DFT results

Compound; Symmetry; Method; Remark; Result
InSbF6; C2/m; r²SCAN; -; formation energy per atom -2.54 eV atom⁻¹
Pb₂MgS₂Se; P3̄m1; PET-OMAD-S (machine-learned potential); without LO-TO splitting; highest-frequency Γ mode without LO–TO splitting 242 cm-1